We ran r²SCAN+U on sodium ferrate(IV) (space group P-1) and found that its number of electrons in occupied 3d states per Fe atom is 5.8, its iron 3d band centre (filled states only, valence band top at zero) is -4.89 eV, its number of electrons in occupied 2p states per O atom is 5.2 and its oxygen 2p band centre (filled states only, valence band top at zero) is -2.11 eV.
When Ce4PuS10 (space group I4/m) is calculated with r2SCAN, the number of electrons in occupied 3p states per S atom is 4.4 and the sulfur 3p band centre (filled states only, valence band top at zero) is -2.00 eV.
We ran r2SCAN on SrPdAl (space group P4/nmm) and found that its (ρλ)_max (worst transport axis) is 39.7 ×10⁻¹⁶ Ω m².
We ran r²SCAN+rVV10 on C5H5Br5 (space group P21/c) and found that its C–H nearest-neighbor distance is 1.09 angstrom and its C–Br nearest-neighbor distance is 1.94 angstrom.
When La2Pd9Bi (space group P4/mmm) is calculated with r2SCAN, the rigidity modulus is 45.2 GPa, the elastic modulus is 121 GPa, the Poisson's ratio ν is 0.34, the calculated density is 11 g/cm³, the bulk modulus (K) is 125 GPa and the universal anisotropy is 0.08.
When K2AuI (space group P21/m) is calculated with r²SCAN+rVV10, the electron density-of-states effective mass is 1.9 m₀, the effective density of states at the conduction band edge at 300 K is 6.4e+19 cm⁻³, the energy offset of the second conduction band from the first is 0.78 eV, the m_h* is 2.0 m₀, the hole density-of-states effective mass is 3.6 m₀ and the effective density of states in the valence band at 300 K is 1.7e+20 cm⁻³.
We ran GW (G0W0@r²SCAN) on Cs2Li3GaO4 (space group Ibam) and found that its computed minimum direct band gap is 6.63 eV, its Z factor at the valence band edge is 0.78, its Z_CBM is 0.84, its computed band gap with SOC is 6.62 eV and its computed direct gap E_g,dir with spin-orbit coupling included is 6.62 eV.
We ran r2SCAN on Mo4ZnGaC2 (space group P-6m2) and found that its imaginary part of the dielectric constant due to interband transitions at 0.5 eV is 24, its imaginary part of the dielectric constant due to interband transitions at 0.75 eV is 25, its imaginary part of the dielectric constant due to interband transitions at 1 eV is 31, its imaginary part of the dielectric constant due to interband transitions at 1.25 eV is 34, its imaginary part of the dielectric constant due to interband transitions at 1.5 eV is 28 and its imaginary part of the dielectric constant due to interband transitions at 2 eV is 16.
We ran r²SCAN+U+rVV10 on Ga2VCl8 (space group C2/c) and found that its energy above hull (E_hull) is 0.0 meV per atom and its calculated density is 2.85 g/cm³.
We ran HSE06 on NaCo2(SeO4)2(OH)·H2O (space group Cm) and found that its computed minimum direct band gap is 4.07 eV.
When 121Sb Mössbauer spectroscopy of Li2Sb(CO3)(PO4) (space group P21/m) is calculated with r2SCAN, the Sb isomer shift δ (vs. InSb) is -5.62 mm/s, the antimony nuclear quadrupole coupling e²Qq is 12.38 mm/s, the zz component of the Sb electric-field-gradient tensor in its principal axis system is -28.2 ×10²¹ V/m² and the EFG asymmetry parameter η at the Sb site is 0.17.
When TlCoTc2O8 (space group C2/m) is calculated with r²SCAN+U, the thallium 6s density of states at the Fermi energy per eV per thallium atom is 0.006, the thallium 6p density of states at the Fermi energy per eV per thallium atom is 0.047, the cobalt 3d density of states at the Fermi energy per eV per cobalt atom is 0.39, the technetium 4d density of states at the Fermi energy per eV per technetium atom is 0.66 and the oxygen 2p density of states at the Fermi energy per eV per oxygen atom is 0.13.
When YZnAl (space group P63/mmc) is calculated with r2SCAN, the bulk elastic modulus is 76 GPa.
We ran r2SCAN on Ag2CuSb (space group P4/mmm) and found that its mean atoms-in-molecules (AIM) charge on Ag is -0.03 e, its mean atoms-in-molecules (AIM) charge on Cu is 0.13 e and its mean atoms-in-molecules (AIM) charge on Sb is -0.07 e.
We ran r2SCAN on BaRhIrGa2 (space group I-4m2) and found that its Fermi-level density of states is 0.24 per eV per atom.
We ran r2SCAN on Mg6Se5S (space group C2/m) and found that its number of electrons in occupied 4p states per Se atom is 5.4, its selenium 4p band centre (filled states only, valence band top at zero) is -2.07 eV, its number of electrons in occupied 3p states per S atom is 5.5 and its sulfur 3p band centre (filled states only, valence band top at zero) is -2.47 eV.